1. Bi₃Cu₃O₈Tl₄ (space group #1): r2SCAN+rVV10 net magnetization 0.00 Bohr magnetons per atom
2. CrITe (space group #74): r2SCAN+rVV10 calculated density 5.83 g/cc, cohesion energy 3.03 eV per atom, electronic density of states at the Fermi level N(E_F) 0.348 per eV per atom
3. FeKTe₂ (space group #119): r2SCAN+rVV10 largest site-resolved magnetic moment 3.40 μ_B, saturation magnetisation μ_0M_s 0.00 T
4. Li2WS4 (space group P-42c): r²SCAN heat of formation -0.97 eV per atom
5. L10 CrPt: PBE V/N 14.6 Å³ per atom
6. MgRbSb (space group #129): r2SCAN+rVV10 net magnetization 0.00 Bohr magnetons per atom
7. rock salt MgS (space group #225): r2SCANh heat of formation -1.71 eV per atom [experiment: formation enthalpy = -346 kJ/mol (rock salt)]
8. BiCuMo₂O₈ (space group #82): r²SCAN computed band gap E_g 1.07 eV
9. NaBa2CuO4 (space group P4/mmm): r²SCAN heat of formation -1.99 eV per atom
10. ZrV3P2 (space group Pmn21), no spin: r²SCAN computed band gap E_g 0.00 eV
11. F₃FeRb (space group #2): r2SCAN+U heat of formation -2.75 eV per atom
12. SrUTi2O6 (space group C2): r²SCAN V/N 11.9 Å³ per atom